DFT results

| compound | case | theory | remark | activation barrier from the adsorbed reactant [eV] |
|---|---|---|---|---|
| the reaction Mo(PF2)* → Mo* + PF2* on Mo(110) | - | r2SCAN+rVV10//rev-vdW-DF2 | the same calculation in rev-vdW-DF2 missed its lab check; the saddle has no imaginary mode on a rigid slab | 0.15 |
| cyclo[C(CH₂CH₃)CH₂CH₂CH₂CH₂]* + * → cyclo[C(CH₂CH₃)CH₂CH₂CH₂CH]* + H* over Ni(111) | - | rev-vdW-DF2 | this method missed its lab check | 0.29 |
| reaction MoO* → Mo* + O* on Mo/Si-terminated tetragonal MoSi2(110) | - | optB88-vdW//rev-vdW-DF2 | the same calculation in rev-vdW-DF2 missed its lab check; only an estimate, as no saddle converged | 0.72 |
| the reaction TiNBr2* → TiBr2* + N* on N/Ti-terminated TiN(100) | - | rev-vdW-DF2 | this method missed its lab check | 2.86 |
| surface reaction Ta(HF)NF* → TaNF* + HF* on the N termination of ε-phase TaN(10-11) | - | RPBE//rev-vdW-DF2 | freeing the products takes more than this barrier; a reactant or product has no intact minimum | 0.15 |
| loss of one I atom from adsorbed SiI₂CH₃ to the surface, forming SiICH₃* and I*, on Si-terminated WSi₂(112) in the tetragonal phase | - | r2SCAN+rVV10//rev-vdW-DF2 | the same calculation in rev-vdW-DF2 missed its lab check | 0.39 |
| on Ir(111), the step SiH₂OC(CH₃)(CHC(CH₃)(O))(a) → acac(a) + SiH₂(a) | acac: acetylacetonate | optB88-vdW//rev-vdW-DF2 | the same calculation in rev-vdW-DF2 missed its lab check; a pose with a barely broken bond is lower; only an estimate, as no saddle converged; further bonds break past the saddle; the top lies below the separated reactants or products | 0.15 |
| surface reaction SiCl₃_ads → SiCl₂_ads + Cl_ads on single-crystal W(110) | - | RPBE//rev-vdW-DF2 | - | 0.12 |